First-principles data

| Formula | Space group | Case | Method | Remark | Result | measured |
|---|---|---|---|---|---|---|
| CuAl3As2Se2 | P-4m2 | - | HSE06 + SOC | - | undoped Seebeck coefficient (a, 900 K) -516 μV/K; undoped Seebeck coefficient (c, 900 K) -614 μV/K | - |
| tetragonal Cd₅TeS₄ | I4̄m2 | Teᵢ | r2SCAN+rVV10 with HSE06 band edges | - | zero phonon line (electron capture at charge +2) 0.85 eV | - |
| tetragonal ZrCuSiP | P4/nmm | - | HSE06 + SOC | - | undoped Seebeck coefficient (a, 300 K) -5 μV/K; undoped Seebeck coefficient (a, 600 K) -11 μV/K; undoped Seebeck coefficient (c, 300 K) -1 μV/K | - |
| orthorhombic Sr₂AuN | Cmcm | neutral V_Sr, site 4c at 0 0.29 0.25, Sr-rich | DFT-r2SCAN | ends as Au on Sr's site beside a vacancy of Au | change of net moment 0.0 μB | - |
| α-CuN₃ | - | on the r2SCAN structure | G0W0@PBE | - | calculated band gap 2.78 eV | band gap = 4.17 eV |
| tetragonal YSnS | P4/nmm | - | DFT-r2SCAN | - | daylight through a 10 nm film 49 % | - |
| rhombohedral LaAlO₃ | R3̄c | (Mg_Al–Hᵢ) defect complex | DFT-HSE06 | a level of Mg_Al–H_i may be missing | metastable transition level above valence band (-1/-2) 3.35 eV; metastable transition level below conduction band (-1/-2) 2.11 eV | - |
| monoclinic CsHg₂Np₃Cl₁₂ | C2/m | - | r2SCAN+U | - | field gradient Vzz (Hg) -12.3 ×10²¹ V/m²; field gradient's asymmetry (Hg) 0.29 | - |
| Bi2Se3 on GeI2 | - | - | r2SCAN+rVV10 with HSE06 band edges | this method failed a lab check: barrier for holes | hole barrier from the lower sheet into the upper -0.001 eV | - |
| MgGeP₂(101) (I4̄2d)/CuGaSe₂(101) (I4̄2d) interface, lattice match 2 | - | - | DFT-HSE06 | this method missed its lab check | conduction offset (film less substrate) 0.30 eV | - |
| MgMoN₂(101̄0) (P6₃/mmc) with a MgGeP₂(100) (I4̄2d) overlayer | - | - | r2SCAN+rVV10 | - | interface dipole 1.36 eV | - |
| rhombohedral BaLa₂Rh | R3m | - | DFT-r2SCAN | - | nearest neighbours (La–Rh) 2.87 Å; nearest neighbours (Ba–La) 4.28 Å | - |
| Si–N glass (42.9 at.% Si and 57.1 at.% N) | - | Cr_Si, mean over sites | DFT-HSE06 | this method failed its lab check in oxides; a learned potential made the glass | transition level above valence band (+1/-1) 1.29 eV; transition level below conduction band (+1/-1) 2.91 eV | - |
| MgVO3 | P-1 | - | r2SCAN+U | - | electron density of states mass 15 m_e; effective density of conduction states at 300 K 1.4e+21 per cm³; distance to the next conduction band of its spin 0.01 eV; hole mass 8.6 m_e; hole density of states mass 10 m_e; effective density of valence states at 300 K 8e+20 per cm³ | - |
| rhombohedral Ce₂GeBr₂ | R3̄m | - | r2SCAN+rVV10 | - | calculated least direct gap 0.26 eV | - |
| cubic Ba₁₂Cu₆Al | Im3̄ | - | DFT-r2SCAN | - | field gradient Vzz (Ba) 5.16 ×10²¹ V/m²; field gradient's asymmetry (Ba) 0.90; quadrupole coupling size (Ba) 29.4 MHz; highest NQR line (Ba) 16.6 MHz; field gradient Vzz (Cu) 3.77 ×10²¹ V/m²; field gradient's asymmetry (Cu) 0.03 | - |
| monoclinic In₂Ga₂Sn | C2/m | - | DFT-r2SCAN | - | energy above hull 74 meV/atom | - |
| LaCuTeS | P21/c | - | GW (G0W0@r2SCAN) | - | calculated band gap 1.22 eV | - |
| triclinic PaSe₄Br₆ | P1̄ | - | DFT-HSE06 | - | calculated least direct gap 1.22 eV; calculated band gap with spin-orbit coupling 1.06 eV | - |
| IrSiTe | P21/c | 193Ir Mössbauer spectrum | DFT-r2SCAN | - | quadrupole splitting (Ir) 2.02 mm/s; field gradient Vzz (Ir) 13.0 ×10²¹ V/m²; field gradient's asymmetry (Ir) 0.16 | - |
| monoclinic VP₄ | C2/m | - | DFT-r2SCAN | With all its spins parallel, the crystal lies 14 meV per spin above this order in r2SCAN, which is far less than in the model. So its spins don't follow the model, and none of these values can be relied on | Curie Weiss temperature 9.3 K | - |
| tetragonal NbFe₉Al₂ | P4/mmm | - | r2SCAN + SOC | - | magnetic anisotropy constant -0.37 MJ/m³; magnetic anisotropy energy -0.038 meV per magnetic atom | - |
| orthorhombic MgPd₂PtO₆ | Cmmm | Pd_Pt, in equilibrium with the phases into which the crystal would decompose | r2SCAN with HSE06 band edges | further charges may be stable; Its formation energy is below zero at every Fermi level, so either the crystal takes up this defect in bulk, or a competing phase that would limit it isn't listed | formation energy with Fermi level at valence band top (charge 0) -0.37 eV | - |
| trigonal LaRuSbO₆ | P312 | - | DFT-r2SCAN | - | hole mass (in the ab plane) 6.5 m_e | - |
| monoclinic Ba₂Mg₃F₁₀ | C2/m | Ba_Mg, site 4i at 0.43 0 0.55, in the growth that favours it most | r2SCAN with HSE06 band edges | - | formation energy with Fermi level in mid gap 2.15 eV | - |
| monoclinic CaPtZn₁₁ | C2/m | - | DFT-r2SCAN | - | elastic constant (C46) 1.7 GPa | - |
| tetragonal Nb₂MoFe | P4/mmm | - | r2SCAN + SOC | - | orbital moments (spins along c, Mo) 0.007 μB; orbital moments (spins along a, Nb) -0.016 μB; orbital moments (spins along a, Mo) 0.005 μB | - |
| WN on top of 3C-SiC(110) | - | - | DFT-r2SCAN | - | interface energy -0.35 J/m² | - |
| cubic PtS₂ | Fd3̄m | - | DFT-r2SCAN | - | hole Frohlich coupling 0.218; hole polaron binding 8.7 meV; hole polaron mass 2.2 m_e | - |
| monoclinic Pt₃IrTe₈ | C2/m | - | r2SCAN+rVV10 | - | field gradient Vzz (Ir) 11.0 ×10²¹ V/m²; field gradient's asymmetry (Ir) 0.19; quadrupole coupling size (Ir) 218 MHz; highest NQR line (Ir) 109 MHz | - |
| Ag2CdF6 | P-1 | - | DFT-r2SCAN | - | calculated least direct gap 1.20 eV | - |
| tetragonal Pd₅Au₂Al | I4/mmm | 197Au Mössbauer resonance | DFT-r2SCAN | - | quadrupole splitting (Au) 0.24 mm/s; field gradient Vzz (Au) 2.26 ×10²¹ V/m²; field gradient's asymmetry (Au) 0.00 | - |